Calculated properties

With r²SCAN, we obtain for an In atom (bonded to 5 O; to 6 O without the defect; 2.60 Å from the defect) at interstitial H (charge -1; as H on metal; nearest metals Zn at 1.7 Å, In at 1.9 Å, In at 2.6 Å, Zn at 2.7 Å and In at 3.0 Å) in amorphous In-Ga-Zn-O (In:Ga:Zn = 2:1:1) (remark: not checked against measurements; a learned potential made the glass; usually not the lowest form at this charge; without the cell's charged background, about 0.2 eV higher per unit of positive charge; with the core hole its sign may differ) an In 1s BE shift (initial state only) vs. mean In BE of the defect-free film of 0.00 eV and an initial-state In 1s core-level binding energy shift relative to the same atom in the defect-free structure of 0.18 eV.

Calculations on gaseous AsHBr (name: bromohydridoarsenic) with ωB97M-V without VV10//ωB97X-D3(BJ) yield a magnitude of the dipole moment of 1.50 D.

With ωB97M-V//r2SCAN+rVV10, we obtain for tBuNH2 adsorbed on amorphous SiO2 with 4.1 OH per nm² (coverage 0.69 per nm², reacted: C4H12N (with H from the surface, unbound)) (remark: the same calculation in r2SCAN+rVV10 missed its lab check; one small patch, and a learned potential made the glass; the surface is metastable, as it has a lower form; other products may be lower) a reactive adsorption energy E_ads vs. gas-phase adsorbate (more negative = stronger binding) of -1.24 eV.

With CCSD(T)//ωB97X-D3(BJ), we obtain for the gas-phase dissociative ionization e⁻ + FeCl3 → FeCl2⁺ + Cl + 2 e⁻ (remark: not checked against measurements) a minimum energy thermochemically required for the reaction at 0 K of 12.54 eV.

Calculations on one HCl molecule in amorphous silicon oxycarbide with 9% C and no H (modelled as Si42C10O64) with r2SCAN+rVV10 (remark: not checked against measurements; the glass is a bond-switching model; for the intact gas, which may also react with the glass; in some cells the top is approximate, as no saddle converged) yield an energy barrier for permeation from the gas phase to the highest saddle point on the most favourable path through the glass, median across 5 simulation cells of 0.63 eV, a ZPVE-corrected permeation energy barrier (top of the easiest percolation path through the glass, free gas taken as zero, median over 5 cells) of 0.72 eV, a diffusion energy barrier ΔE_diff (top of the easiest pathway through the glass, with the lowest-energy site as zero), median value for 5 cells of 1.13 eV and a ZPVE-corrected diffusion energy barrier (top of the easiest percolation path through the glass, lowest-energy site taken as zero, median over 5 cells) of 1.17 eV.

Calculations on Al at a Σ = 5 (001) twist boundary in fcc Ir (Γ = 1/0.74 atoms/nm²) with GGA-PBEsol (remark: the same calculation in r2SCAN missed its lab check) yield a solute segregation energy to the lowest-energy site from a substitutional site in bulk Ir (negative if bound) of -0.25 eV.

Calculations on an O atom (bonded to 1 In and 2 Ga at 1.83 to 2.11 Å) in a-InGaZnO4 (cooling rate 3 K/ps) (pristine, quenched model 8) with r2SCAN with semicore states (remark: such values missed their lab check; a learned potential made the glass; the sign means little, as η is near 1) yield an electric quadrupole coupling constant C_Q of the O-17 nucleus of -3.99 MHz.

Calculations on a Hf-on-Al substitution (HfAl) in sapphire (aluminum oxide) (spin-polarized, total moment 0 μB at charge state +1 and 1 μB at charge state 0) with r²SCAN (remark: such values missed their lab check) yield an emission linewidth at 0 K for hole capture by the 0 charge state of 0.69 eV.

With CCSD(T)//ωB97X-D3(BJ), we obtain for the gas-phase ion-pair formation e⁻ + Mg(NMe2)(OH) → Mg(OH)⁺ + NMe2⁻ + e⁻ (remark: not checked against measurements) a minimum energy thermochemically required for the reaction at 0 K of 9.81 eV.

With harmonic transition-state theory on optB88-vdW//rev-vdW-DF2, we obtain for the reaction Al(CH3CH(CH2)CH3)F* → AlF* + CH3CH(CH2)CH3* on Al/Ni-terminated NiAl(110) (remark: the same calculation in rev-vdW-DF2 missed its lab check on barriers) a log10 of the forward rate constant in s⁻¹ at 200 °C of 3.5, a log10 of the forward rate constant in s⁻¹ at 300 °C of 5.0, a log10 of the forward rate constant in s⁻¹ at 400 °C of 6.1 and a log10 of the reverse rate constant in s⁻¹ at 300 °C, per site at unit coverages of 11.5.

Calculations on bis(ethylcyclopentadienyl)ruthenium adsorbed on a full inhibitor layer of dichlorodimethylsilane (bound by SiMe2Cl2 → SiC2H6Cl* + Cl*; 1.7 per nm²), less one molecule per cell, on bare TiN(100) slab (1.78 nm² supercell, gas pressure 10 Pa) with transition-state theory on optB88-vdW//r2SCAN+rVV10 (remark: not checked against measurements; with estimated vibrations) yield a log10(θ) at adsorption-desorption equilibrium for the intact molecule, 250 °C, reactions ignored of -0.8.

With B2GP-PLYP-D3(BJ)//ωB97X-D3(BJ), we obtain for the gas-phase dissociative ionization e⁻ + BeI2 → BeI⁺ + I + 2 e⁻ (remark: not checked against measurements) a minimum energy thermochemically required for the reaction at 0 K of 12.17 eV.

With HSE06 ΔSCF on r2SCAN+rVV10 geometries, we obtain for a surface N atom (bonded to 2 H and Si, and to Hf of the adsorbate; donating an H bond to N; level with the adsorbate-free surface's top heavy atom; one of 3 alike) beside the adsorbed product of the step N-H* + HfBr4 → N-HfBr3* + HBr on (0001) surface of β-Si3N4 with NH2 and NH coverages of 6.0 and 6.0 nm⁻² (areal coverage of 0.67 per square nanometer) (remark: its lab check passed, but had no case like this; the product may have lower forms) a N 1s core-electron binding energy (CEBE) from the adsorbate-free substrate's vacuum level on a scale anchored to one measured line of 402.24 eV and a ΔBE(N 1s) vs. the substrate peak of 1.80 eV.

Calculations on a freestanding (001)-oriented Hf0.5Zr0.5O2 thin film 6 cation layers thick, cut from the ferroelectric orthorhombic Pca2_1 phase (each surface takes up 1 HF per 26 Å² cell, polar direction c, Hf and Zr ordered in alternate layers, face polarities refer to the film as cut) with LDA on r2SCAN+rVV10 geometries (remark: not checked against measurements) yield a bulk energy of the parent phase with respect to monoclinic P21/c bulk of 43.9 meV per cation.

With optB88-vdW//r2SCAN+rVV10, we obtain for the reaction [C2H3O2]* + MoCl5 → Cl* + [C2H3O2]MoCl4* at a full inhibitor layer of acetic acid (bound by AcOH + OH* → C2H3O2* + H2O; 3.9 per nm²), less one molecule per cell, on amorphous Ta2O5 with 4.7×10¹⁴ OH/cm² (1.27 nm² periodic slab model) (remark: not checked against measurements; a higher saddle may lie on the way; an unconfirmed saddle; one patch of a glass that a learned potential made; other bonds change too; the slab has a lower form) a transition-state energy relative to the separated reactants of -1.26 eV and an activation barrier from the adsorbed state of 0.46 eV.

With transition-state theory on optB88-vdW//r2SCAN+rVV10, we obtain for the reaction Hf(NMe2)4 → Hf(NMe2)3* + NMe2* (Hf(NMe2)4 = tetrakis(dimethylamido)hafnium) at a full inhibitor layer of bis(dimethylamino)dimethylsilane (bound by SiMe2(NMe2)2 → SiC6H17N2* + ½ H2; 2.0 per nm²) on bare Mo(110) (1.54 nm² cell, gas at 10 Pa) (remark: not checked against measurements; from a constrained structure, not a true saddle; the final products' energy is unknown; the inhibitors move aside, over an unknown barrier; with estimated vibrations) a log₁₀ of the net reaction rate per surface site (s⁻¹) at 150 °C, side reactions ignored of -44.2, a log₁₀ of the net reaction rate per surface site (s⁻¹) at 250 °C, side reactions ignored of -37.0 and a log₁₀ of the net reaction rate per surface site (s⁻¹) at 350 °C, side reactions ignored of -32.0.

Calculations on gaseous AlMe(NH2) (name: amido(methyl)aluminium) with ωB97M-V//ωB97X-D3(BJ) yield an Al 3p AO contribution to the ionized MO (vertical ionization) of 36 %, an Al 3s AO contribution to the ionized MO (vertical ionization) of 35 %, a C 2p AO contribution to the ionized MO (vertical ionization) of 10 %, a H 1s AO contribution to the ionized MO (vertical ionization) of 5 %, a portion of the vertically ionised orbital falling outside the shells occupied in the free atoms of 7 % and a √⟨r²⟩ of the orbital emptied upon vertical ionization of 1.8 Å.

Calculations on the gas-phase dissociative electron attachment e⁻ + Al(NEtMe)3 → Al(NEtMe)2 + NEtMe⁻ with PBE0-D3(BJ)//ωB97X-D3(BJ) (remark: not checked against measurements) yield a minimum energy thermochemically required for the reaction at 0 K of 3.21 eV.

With r2SCAN on r2SCAN+rVV10 geometries, we obtain for a freestanding (001)-oriented HfO2 thin film 8 cation layers thick, cut from the ferroelectric orthorhombic Pca2_1 phase (c-axis polarization, 26 Å² cell, 2 H2O added to each surface, 1 H⁺ relocated from the positively poled to the negatively poled surface) (remark: not checked against measurements; sensitive to the arrangement of H) a vacuum level difference between the polar faces (positive minus negative) of 0.90 eV.

With r2SCAN+rVV10, we obtain for initially clean Al(100) after adsorption of 6.3 H atoms per nm² (in-plane supercell area: 1.27 nm2) (remark: from a provisional projection) an arithmetic mean of the H-Al ICOHP over added H atoms bonded to 2 Al of -3.19 eV and an average H–Al ICOBI of added H atoms coordinated to 2 Al of 0.40.

Calculations on a Cu-on-Nb substitution (CuNb) in Nb4N3 in No. 139 (most stable of the symmetry-inequivalent sites) with optB86b-vdW on r2SCAN geometries (remark: not checked against measurements) yield an E_sol(Cu), μ_Cu = E_bulk(Cu), μ_Nb = E_bulk(Nb) of 2.51 eV.

With LC-ωPBE-D3(BJ)/SMD//B3LYP-D4, we obtain for the reaction in which OH⁻, accompanied by N(CH3)4⁺, splits the Si–N bond of the silicon nitride model fragment Si(NH2)2(OH)-NHSiH3 in an aqueous medium (associative mechanism, 3 additional explicit waters, preformed etchant complex at 1 mol/L) (remark: this method missed its lab check) a G(product complex) − G(separated reactants) at 25 °C of -26.2 kJ/mol.

With PBE0-D3(BJ)//ωB97X-D3(BJ), we obtain for the gas-phase ion-pair formation e⁻ + Cu(acac)(CNMe) → Cu(acac)⁺ + CNMe⁻ (as loosely held pieces) + e⁻ (CNMe: methyl isocyanide, acac: acetylacetonato) (remark: not checked against measurements; the double hybrid and the other functionals disagree) a minimum energy thermochemically required for the reaction at 0 K of 9.66 eV.

Calculations on ZrPtGa in No. 190 (r2SCAN-optimized geometry) with r2SCAN + Boltzmann transport with a constant relaxation time (remark: this method missed its lab check on Hall coefficients for a constant mean free path; so anisotropic that a polycrystal's value can lie far from the mean) yield an ordinary Hall coefficient R_0 at 295 K in a weak field parallel to a (negative for electron-like carriers) of -7.70 ×10⁻¹⁰ m³/C, an ordinary weak-field Hall coefficient at 295 K with the field along the c axis (negative for electron-like carriers) of -2.29 ×10⁻¹⁰ m³/C and an ordinary Hall effect (OHE) coefficient averaged over orientations at 295 K (weak field, negative for electrons) of -5.90 ×10⁻¹⁰ m³/C.

Calculations on brittle cleavage on a (111) plane containing an interstitial hydrogen layer in copper in No. 225 (hydrogen sheet concentration 36.17/nm², equivalent to 2 in each primitive planar cell, neutral supercell, split at an interlayer distance of 2.06 Å) with RPBE on rescaled r2SCAN geometries (remark: the guests by themselves already part the crystal) yield a change in relaxed work of separation per H atom (bulk-to-surface segregation energy, negative if embrittling) of -0.43 eV and a relative change in relaxed W_sep vs. the pure crystal of -107.0 %.

Calculations on the reaction Ga* + 3 F* + 3 Zn(C2H5)2(g) → Ga vacancy + Ga(C2H5)3(g) + 3 ZnF(C2H5)(g) at a top Ga atom (originally bonded to 3 F and 2 O) on fluorinated β-Ga2O3(010), with 11.6 F per nm² (1.37 nm² cell) with RPBE//r2SCAN+rVV10 (remark: r2SCAN+rVV10 missed its lab check on which materials etch; the surface is metastable, as it has a lower form) yield an overall ΔE per removed atom of 1.52 eV.

With B2GP-PLYP-D3(BJ)//ωB97X-D3(BJ), we obtain for the gas-phase dissociative ionization e⁻ + AlH2(NMe2) → AlH2⁺ + NMe2 + 2 e⁻ (remark: not checked against measurements) a minimum energy thermochemically required for the reaction at 0 K of 11.14 eV.

With BEEF-vdW + harmonic transition-state theory on rescaled rev-vdW-DF2 geometries and vibrations, we obtain for outward diffusive transport of O at the mixed Ni–Si termination of NiSi(111) (axes b < a < c, the most weakly bound atom of an adsorbed layer of 10.4 O atoms/nm² (8 per cell), with the others left on the surface, from its most stable site up to 2.15 Å deep to that on the surface) (remark: not checked against measurements; the layer reconstructs the surface, and other reconstructions may be lower; metastable, as a structure with another adatom moved lies lower; the saddle leads to a state with another adatom moved) a common logarithm of the first-order rate constant (s⁻¹) at 200 °C of 6.1, a common logarithm of the first-order rate constant (s⁻¹) at 300 °C of 7.3 and a common logarithm of the first-order rate constant (s⁻¹) at 400 °C of 8.1.

Calculations on Zr on Ru's site in Ru in P63/mmc with RPBE + defect scattering theory yield a direction-averaged residual resistivity per atomic percent in the dilute limit of 4.45 μΩ cm per at.%.

With G0W0 from r2SCAN + r2SCAN+rVV10 relaxation energies, we obtain for a C interstitial defect (C_{i}) in 2H-molybdenum ditelluride (remark: a lower state may be missing; a charge may not be stable; not converged with the cell's size; not checked against measurements) a (2+/+) defect level above the top of the valence band of 0.20 eV and a (+/0) defect level above the top of the valence band of 0.22 eV.

With r²SCAN, we obtain for an In atom (bonded to 5 O; 3.48 Å from the defect) at an O vacancy (charge +2; the missing O was bonded to 3 In; nearest metals In at 2.1 Å, In at 2.1 Å, In at 2.3 Å, In at 3.5 Å and In at 3.6 Å) in In2O3 in the amorphous phase (remark: not checked against measurements; a learned potential made the glass; includes a lasting rearrangement of the glass; without the cell's charged background, about 0.2 eV higher per unit of positive charge; with the core hole its sign may differ) an In 1s BE shift (initial state only) vs. mean In BE of the defect-free film of 0.17 eV and an initial-state In 1s core-level binding energy shift relative to the same atom in the defect-free structure of 0.29 eV.

Calculations on diffusion of interstitial C in rhodium aluminide in No. 221 (C surrounded by 4 Al and 2 Rh at the rate-determining saddle point for three-dimensional diffusion) with r²SCAN yield a ħω of C (softer of two modes perpendicular to the path, fixed host) of 67 meV and a ħω of C (stiffer of two modes perpendicular to the path, fixed host) of 100 meV.